DFT results

Formula  Symmetry  Case  measured  Theory  Result
Cd2ZnSeTe2  I-4m2  neutral Zn vacancy, 30-atom cell  -  hybrid DFT (HSE06)  computed largest gap near EF 1.483 eV; computed E_LUMO − E_HOMO 0.000 eV
ordered ZnSe0.5Te0.5  P1, No. 1  -  ZnSe0.5Te0.5 (alloy, F-43m): band gap = 2.3 eV  hybrid DFT (HSE06)  computed largest gap near EF 2.047 eV; computed E_LUMO − E_HOMO 2.047 eV
B6P5As  Cm, No. 8  S-on-P substitution (S_P) (site 2 of 5), 1 in 10  -  MVS  computed largest gap near EF 1.255 eV; computed E_LUMO − E_HOMO 0.000 eV
zirconium orthogermanate  I4_1/a, No. 88  Si-on-Ge substitution (Si_Ge), 10% Si  -  MN12-L  computed largest gap near EF 4.896 eV; computed E_LUMO − E_HOMO 4.896 eV
MgPt3O6  Cmmm  -  -  r2SCAN+SOC  computed largest gap near EF 0.498 eV; computed E_LUMO − E_HOMO 0.498 eV
chalcopyrite copper gallium disulfide  -  -  band gap = 2.43 eV (chalcopyrite, 300 K)  PBEsol+U+SOC  computed largest gap near EF 1.300 eV; computed E_LUMO − E_HOMO 1.300 eV
Cd3O2S  Cc, No. 9  As-on-S substitution (As_S), 1 in 6  -  hybrid DFT (HSE06)  computed largest gap near EF 0.695 eV; computed E_LUMO − E_HOMO 0.695 eV; total magnetic moment per cell 1 μ_B; maximum local spin moment 0.404 μ_B
quartz-type germanium oxide  -  Se-on-O substitution (Se_O), 16.7% Se  undoped GeO2 (hexagonal, quartz type, P3121): band gap = 6.6 eV  HISS  computed largest gap near EF 4.095 eV; computed E_LUMO − E_HOMO 4.095 eV